DFT results

[PET-OMAD-S (machine-learned potential)] orthorhombic PtSi (Pnma), uniaxial [100] strain of +2%, laterally clamped: strain energy per atom = 4.388 meV per atom, σ (uniaxial, tension positive) = 4.604 GPa